hexagonal Ta<sub>2</sub>RuAl<sub>3</sub> in P6<sub>3</sub>/mmc by DFT-PBEsol (remark: without LO-TO splitting) → top optical phonon 543 cm-1